Calculations on a free-standing (011) film of 8 cation layers cut from polar orthorhombic (Pca21) ZrO2 (polar axis c, with 1 × (F⁻ added on the positive face and O replaced by F on the negative face) per 38 Å² cell) with LDA on r2SCAN+rVV10 geometries (remark: not checked against measurements) yield a surface energy (mean of both faces, relative to the crystal and free HF and H2O at 0 K) of 1.03 J/m2, a relative energy ΔE with the bulk m-phase (P21/c) and isolated HF and H2O at 0 K as reference states of 344.5 meV per cation, a parent bulk phase energy with the monoclinic (P21/c) bulk set to zero of 40.1 meV per cation and a vacuum level difference between the polar faces (positive minus negative) of 1.81 eV.
With LDA on r2SCAN+rVV10 geometries, we obtain for the 4-cation-layer unsupported (101) slab of anatase TiO2 (space group I41/amd) (2×1 cell, with 2 HCl taken up on each face per 39 Å² cell) (remark: not checked against measurements) a surface energy (mean of both faces, relative to the crystal and free HCl at 0 K) of -0.36 J/m2 and a ΔE_ads per HCl vs. the bare slab (exothermic if negative) of -1.377 eV.
Calculations on a free-standing HfO2 slab (parent phase: polar orthorhombic Pca21, orientation: (101), cation layers: 6) (polar axis c, with 3 H2O taken up on each face and 1 × (H⁺ taken off on the positive face and H⁺ added on the negative face) per 36 Å² cell) with r2SCAN on r2SCAN+rVV10 geometries (remark: not checked against measurements) yield a surface energy (mean of both faces, relative to the crystal and free H2O at 0 K) of -0.15 J/m2, a formation energy relative to monoclinic P21/c bulk and gas-phase H2O at 0 K of 6.1 meV per cation, a parent bulk phase energy with the monoclinic (P21/c) bulk set to zero of 61.7 meV per cation and an energy change per cell on H2O uptake, relative to the bare film (negative if favourable) of -10.132 eV.
Calculations on the (501) facet of Ir (Fm-3m) (unreconstructed, vicinal to (100)) with LDA on rescaled PBEsol geometries (remark: not checked against measurements) yield a surface energy of 3.63 J/m2.
With HSE06 on r2SCAN+rVV10 geometries, we obtain for a free-standing (001) film of 4 cation layers cut from polar orthorhombic (Pca21) Hf0.5Zr0.5O2 (polar axis c, Hf and Zr in alternate planes, with 2 H2O taken up on each face and 1 × (H⁺ taken off on the positive face and H⁺ added on the negative face) per 26 Å² cell) (remark: not checked against measurements) a surface energy (mean of both faces, relative to the crystal and free H2O at 0 K) of -0.11 J/m2, a formation energy relative to monoclinic P21/c bulk and gas-phase H2O at 0 K of 22.1 meV per cation and a parent bulk phase energy with the monoclinic (P21/c) bulk set to zero of 67.1 meV per cation.
With GGA-PBEsol, we obtain for the (30-32) surface of Ru (P63/mmc) (unreconstructed, terrace ending in a close pair of planes, vicinal to (10-11), second lowest-energy edge termination in PBEsol, whose least coordinated atom is Ru with 6 neighbours) (remark: not checked against measurements) a surface energy of 3.68 J/m2.
With LDA on r2SCAN+rVV10 geometries, we obtain for a free-standing (110) film of 3 cation layers cut from zinc blende (F-43m) GaN (indexed on a 4.5 × 4.5 × 4.5 Å cell, bare) (remark: not checked against measurements) a surface energy (mean of both faces) of 2.21 J/m2, a total energy with respect to the bulk wurtzite structure (space group P63mc) of 1327.9 meV per cation, an energy of the crystal that it was cut from relative to the bulk wurtzite (P63mc) phase of 11.4 meV per cation and an absolute vacuum-level difference between the two surfaces of 0.00 eV.
With LDA on r2SCAN+rVV10 geometries, we obtain for the 10-cation-layer free-standing (110) slab of NaCl-type MgO (Fm-3m) (at -2% biaxial strain, bare) (remark: not checked against measurements) a surface energy (mean of both faces, relative to the equally strained crystal) of 2.60 J/m2, an energy relative to the bulk rock salt (Fm-3m) phase without strain of 394.3 meV per cation, an energy of the equally strained crystal that it was cut from relative to the bulk rock salt (Fm-3m) phase without strain of 7.7 meV per cation and an absolute vacuum-level difference between the two surfaces of 0.00 eV.